| Crystal | System | Functional | Remark | Core-level C 1s binding-energy shift (relative to C bonded to 3 H and O in gaseous SiMe(OMe)3) [eV] | Initial-state part of the C 1s shift (relative to C bonded to 3 H and O in gaseous SiMe(OMe)3) [eV] | Final-state (screening) part of the C 1s shift (relative to C bonded to 3 H and O in gaseous SiMe(OMe)3) [eV] |
|---|---|---|---|---|---|---|
| α-cristobalite SiO2(101) with 4.9 single silanols per nm² | C atom (in C3H9O5Si; bonded to 3 H and O; one of 3 alike) of the adsorbed product of the step O-SiMe(OMe)2* + O3 → O-Si(OMe)2(OOOMe)* (earlier: SiMe(OMe)3 binds at O-H and loses OMe as MeOH), coverage 0.61 per nm² | r2SCAN ΔSCF on r2SCAN+rVV10 geometries | not checked against measurements; the product may have lower forms | 0.24 | 0.83 | -0.59 |